Simulation summary

formula & case & theory & remark & result \\
\hline
Mo(110), with half a layer of O in threefold hollows (2×1) & etch step *Mo + *OH + HCl(g) → *Mo-Cl + H2O(g) (HCl turning OH into H2O; once the site has reacted with 1 HCl), 1.12 nm² cell & r2SCAN+rVV10 & not checked against measurements & activation barrier (from the adsorbed state) 0.40 eV; transition-state energy (relative to the separated reactants) -0.08 eV; reverse barrier (from the adsorbed products) 1.04 eV \\
the Σ9 (771)/(-5-57)[1-10] asymmetric tilt grain boundary in fcc Au & - & DFT (r2SCAN) & not checked against measurements; a lower structure may exist; may depend on the cell's size & work of separation 1.61 J/m² \\
gaseous RhO2 & name: rhodium dioxide & ωB97M-V//ωB97X-D3(BJ) & - & Rh 5s share of the extra electron's orbital in the relaxed anion 40 %; Rh 4d share of the extra electron's orbital in the relaxed anion 35 %; O 2p share of the extra electron's orbital in the relaxed anion 22 %; root-mean-square radius of the extra electron's orbital in the relaxed anion 1.6 Å \\
gas-phase reaction TiMe(OMe)3 → Ti(OMe)3 + Me & - & PBE0-D3(BJ) & - & Ti-C distance to the leaving ligand in the reactant 2.080 Å; total Wiberg-Mayer bond order to the leaving ligand 0.87; relaxed force constant of the bond that breaks 194 N/m; Bader charge on the leaving ligand in the reactant -0.47 e; electronic dissociation energy to unrelaxed fragments 302 kJ/mol \\
one Mo atom on free-standing monolayer 1H-WS2 with two neighbouring S vacancies in the upper face & - & r2SCAN+rVV10 & not checked against measurements; assumes that the spin changes freely & barrier to pass through the sheet from where it lands (from above) 4.28 eV; barrier to pass through the sheet from where it lands (from below) 1.69 eV \\
gas-phase reaction vtms → Si(CH2)(CH3)2 + C2H4 & vtms: vinyltrimethylsilane, SiC5H12 & r2SCAN+rVV10//PBE0-D3(BJ) & the same calculation in ωB97M-V missed its lab check on main-group barriers & activation enthalpy at 298 K (one step) 333.5 kJ/mol \\
(101) face of alpha-cristobalite (SiO2) bearing 4.9 silicon-bonded CH3 groups per square nanometer & surface Si atom (bonded to 4 O; 2.8 Å below the surface's top heavy atom; one of 4 alike) & r2SCAN+rVV10 & - & shortest bond length Si-O 1.61 Å; longest bond length Si-O 1.62 Å \\
aqueous conversion of [FeF(OH)(H2O)4] (octahedral, quintet) to [FeF(OH)(H2O)2] (tetrahedral, quintet) & balanced by liquid water & PBE0-D3(BJ)/SMD//B3LYP-D4 with no outer waters & not checked against measurements & standard Gibbs energy change at 25 °C -9.2 kJ/mol \\
MgCl2(10-14) facet & reaction Mg* + CH3CN(g) → Mg(CH3CN)* at a top Mg atom (originally bonded to 5 Cl), 1.56 nm² cell & ωB97M-V//r2SCAN+rVV10 & not checked against measurements & reaction energy of the ligand's uptake -0.91 eV \\
the bcc W(110) / 45.8 O atoms per nm² / bcc W(110) junction & listed from the bottom up, close-packed rows parallel & DFT (PBEsol) & the same calculation in r2SCAN missed its lab check; an idealized interface; the parted faces rebuild; a small or negative work is unsure; a lower structure may exist & work of separation (at the weakest cut) 0.00 J/m² \\
amorphous Ga-Zn-O with Ga:Zn = 5:1 & Ga atom (bonded to 5 O; 2.67 Å from the defect) at interstitial H (charge +1; as a hydroxyl; nearest metals Ga at 2.3 Å, Ga at 2.4 Å, Zn at 2.4 Å, Ga at 2.7 Å and Ga at 2.8 Å) & LAK on r2SCAN geometries & such values missed their lab check; a learned potential made the glass & quadrupole coupling C_Q of ⁷¹Ga -17.0 MHz \\
a C dangling bond (backed by three Si) with added H near the interface of SiO2 on the polar faces of 4H-SiC (model 3) & 0.9 Å into the 4H-SiC from interface 2, the C face, (000-1), of 4H-SiC against SiO2 & HISS & one site in one model; shallow levels aren't counted; a lower structure may be missing & stable charge across the gap of 4H-SiC 0.00 e \\
vacuum-separated Hf0.5Zr0.5O2 (011) slab containing 12 cation planes and constructed from the nonpolar orthorhombic structure (space group Pbcn) & indexed on a 4.9 × 5.7 × 5.2 Å cell, Hf and Zr in alternate planes, bare & r2SCAN+rVV10 & not checked against measurements & mean bond length of O bound to 2 cations (at the face with the higher vacuum level) 1.98 Å; mean Bader charge of O bound to 2 cations (at the face with the higher vacuum level) -1.25 e; mean bond length of O bound to 3 cations (at the face with the higher vacuum level) 2.07 Å; mean Bader charge of O bound to 3 cations (at the face with the higher vacuum level) -1.32 e \\
H atom transfer from adsorbed TaHF4 to the Al-terminated Al3Ta(110) surface, leaving TaF4* & - & harmonic transition-state theory on optB88-vdW//rev-vdW-DF2 & the same calculation in rev-vdW-DF2 missed its lab check on barriers & log10 of the forward rate constant in s⁻¹ (200 °C) 10.1; log10 of the forward rate constant in s⁻¹ (300 °C) 10.7; log10 of the forward rate constant in s⁻¹ (400 °C) 11.1; log10 of the backward rate constant in s⁻¹ (300 °C, per site at unit coverages) 12.3 \\
wurtzite GaN with Zn on 18.8% of the cation sites and compensating vacancies on 6.25% of the N sites & stress-free, one quasi-random Ga39Zn9N45 cell & hybrid DFT (HSE06) & not checked against measurements & longitudinal sound speed along c at open circuit 7.44 km/s \\
gallium nitride & N vacancy next to substitutional B on the Ga site, in its lowest form at each charge & hybrid DFT (HSE06) & its two charges lie on unlike sites or axes; not checked against measurements & transition level above valence band (+3/+1) 0.77 eV; pressure coefficient of the transition level's height above the valence band (+3/+1) -39 meV/GPa; pressure coefficient of the transition level's depth below the conduction band (+3/+1) 78 meV/GPa \\
the gas-phase ligand exchange WCl6 + SiH3N(CH3)2 → W(N(CH3)2)Cl5 + SiH3Cl & - & PW6B95-D3(BJ)//ωB97X-D3(BJ) & not checked against measurements & reaction enthalpy at 298 K -77.8 kJ/mol \\
a-Si4O5N2 & reaction Si-O + HF → Si-F + H-O of one molecule with one Si-O bond, at one 1.64 Å bond picked for a low transition state, with the attacked Si bonded to 3 O and 1 N, and the leaving O to 2 Si at an angle of 125° to the bond & transition-state theory on r2SCAN+rVV10 & not checked against measurements; a learned potential made the glass; may be several orders of magnitude too high; the attacked bond doesn't fully break; no tunnelling or back reaction & log10 of the rate constant in s⁻¹ (once the molecule is beside the bond, 25 °C) 4.8; log10 of the rate per bond in s⁻¹ (in equilibrium with the gas at 1 bar, 25 °C) 2.3 \\
a-InGaZnO (In:Ga:Zn = 1:4:1) & Zn atom (neighbours O at 1.97, 2.00, 2.01 and 2.02 Å; nearest metal Zn at 3.04 Å), defect-free, quenched sample 2 & DFT (r2SCAN) & not checked against measurements; a learned potential made the glass & initial-state Zn 1s binding-energy shift (relative to its element's mean in the defect-free film) 0.03 eV \\
F substituting for O in a Ti3AlC(001)/monoclinic HfO2(001)/Ti3AlC(001) stack & 2.7 Å from the electrode's outer plane at interface 1, at a site bonded to 2 Hf + 1 Ti, 7.5×10¹³ per cm² & DFT (PBEsol) & one site in one model; the defect moves or rebonds away from this site; not checked against measurements & formation energy at the electrode's Fermi level (against F2 molecules and O2 molecules) 0.76 eV \\
gaseous CHF2CHF2⁺ & doublet, cation of: 1,1,2,2-tetrafluoroethane & ωB97X-D3(BJ) & - & C-F bond length 1.282 Å; C-H bond length 1.097 Å; C-C distance 2.035 Å \\
oxygen incorporated at one aluminum lattice site in the surface plane of Al-terminated gamma-phase TiAl(110) & indices of the four-atom cell, O relaxes off the site & RPBE on rescaled rev-vdW-DF2 geometries & the same calculation in rev-vdW-DF2 missed its lab check on pure metals & substitution energy (O taken from gaseous H2O minus H2, Al returned to solid Al) -0.16 eV; segregation energy (from the like site 5.5 Å deep, negative if this site is favored) -1.02 eV \\
gas-phase reaction Rh(Me-amd)(C2H4)2 → Rh(Me-amd)(C2H4) + C2H4 & Me-amd: N,N'-dimethylacetamidinato & PBE0-D3(BJ) & - & shortest Rh-C distance to the leaving ligand in the reactant 2.105 Å; longest Rh-C distance to the leaving ligand in the reactant 2.109 Å; total Wiberg-Mayer bond order to the leaving ligand 1.06; Bader charge on the leaving ligand in the reactant -0.10 e; electronic dissociation energy to unrelaxed fragments 219 kJ/mol \\
amorphous In-Ga-O with In:Ga = 1:2 & O atom (neighbours Ga at 1.87 Å (which has 3 O), In at 2.17 Å (6 O), In at 2.21 Å (6 O); 2.49 Å from the defect) at an O vacancy (charge +1; the missing O was bonded to 1 In and 2 Ga; nearest metals Ga at 1.8 Å, Ga at 2.0 Å, In at 2.3 Å, In at 3.3 Å and Ga at 3.5 Å) & HSE06 on r2SCAN geometries & not checked against measurements; a learned potential made the glass; it may ionize in a larger cell; this form is never the stable one in HSE06 & isotropic ¹⁷O hyperfine coupling -90.0 MHz; principal ¹⁷O hyperfine value (smallest in size) -76.0 MHz; principal ¹⁷O hyperfine value (middle in size) -76.0 MHz; principal ¹⁷O hyperfine value (largest in size) -117 MHz \\
freestanding (111)-oriented ZrO2 thin film 5 cation layers thick, cut from the ferroelectric orthorhombic Pca2_1 phase & polar axis c, with 1 × (F⁻ added on the positive face and O replaced by F on the negative face) per 46 Å² cell & r2SCAN+rVV10 & not checked against measurements & mean bond length of F bound to 1 cation (at the polarization's positive face) 1.98 Å; mean Bader charge of F bound to 1 cation (at the polarization's positive face) -0.75 e; mean bond length of O bound to 2 cations (at the polarization's positive face) 2.00 Å; mean Bader charge of O bound to 2 cations (at the polarization's positive face) -1.25 e; mean bond length of O bound to 3 cations (at the polarization's positive face) 2.18 Å; mean Bader charge of O bound to 3 cations (at the polarization's positive face) -1.33 e \\
fluorine-passivated Si(100)-2×1 surface with one fluorine atom on each dimer atom & etch step (*Si)2(*SiF)SnF + HF(g) → (*Si)(*SiF)SnF2 + *SiH (HF breaking the Sn-Si back bond; Sn in place of the reacting Si atom), 1.18 nm² cell & transition-state theory on rev-vdW-DF2//r2SCAN+rVV10 & r2SCAN+rVV10 missed its lab check on barriers & log10 of the rate of crossing the barrier in s⁻¹ (from the gas at 1 Torr, per free site, 25 °C) -12.1; log10 of the rate of crossing the barrier in s⁻¹ (from the gas at 1 Torr, per free site, 250 °C) -5.7; log10 of the rate of crossing the barrier in s⁻¹ (from the gas at 1 Torr, per free site, 600 °C) -2.1; log10 of the rate constant of crossing the barrier in s⁻¹ (from the adsorbed state, 25 °C) -11.3; log10 of the rate constant of crossing the barrier in s⁻¹ (from the adsorbed state, 250 °C) -0.9; log10 of the rate constant of crossing the barrier in s⁻¹ (from the adsorbed state, 600 °C) 4.7 \\
elementary step CH2C(O)CHC(CH)O* + O* → CH2C(O)CHC(C)O* + OH* on Rh(211) & - & rev-vdW-DF2 & this method missed its lab check & activation barrier from the separately adsorbed reactants 1.43 eV \\
monoclinic hafnium oxide & O vacancy next to substitutional N on the O site, charge -1, on the O site with 4 Hf at 2.14 to 2.25 Å, atom: N with 4 Hf at 2.08 to 2.19 Å and 2 O at 2.56 to 2.68 Å, part of the defect & DFT (r2SCAN) & - & Bader charge of N (ground state) -1.73 e \\
zinc telluride & Cl interstitial & r2SCAN+rVV10 & - & Bader charge of the Cl atom (defect charge +1) -0.57 e; Bader charge of the Cl atom (defect charge -1) -0.75 e \\
amorphous In-Ga-Zn oxide (In:Ga:Zn = 3:1:2) & O atom (bonded to 3 In; 3.81 Å from the defect) at an O vacancy (charge 0; the missing O was bonded to 3 In; nearest metals In at 1.8 Å, In at 1.8 Å, In at 2.1 Å, Ga at 3.6 Å and Zn at 3.7 Å) & DFT (r2SCAN) & such values missed their lab check; a learned potential made the glass & quadrupole coupling C_Q of ¹⁷O 3.96 MHz; field-gradient asymmetry η 0.62 \\
a-InGaZnO (In:Ga:Zn = 4:2:3) & Zn atom (bonded to 5 O; to 4 O without the defect; 3.36 Å from the defect) at an O vacancy holding one H (charge +1; as H on metal; the missing O was bonded to 1 In, 1 Ga and 2 Zn; nearest metals Zn at 1.8 Å, Zn at 2.1 Å, In at 2.5 Å, Ga at 2.9 Å and Zn at 3.4 Å) & HSE06 on r2SCAN geometries & such values missed their lab check; a learned potential made the glass & quadrupole coupling C_Q of ⁶⁷Zn 43.6 MHz \\
polar orthorhombic (Pca21) ZrO2 with Cd on 3.12% of the cation sites and compensating vacancies on 1.56% of the O sites & stress-free, one quasi-random Zr31CdO63 cell, lowest unconstrained path found for polarization reversal in 32 formula units & HSE06 on r2SCAN+rVV10 geometries & not checked against measurements & switching barrier 28.3 meV per formula unit \\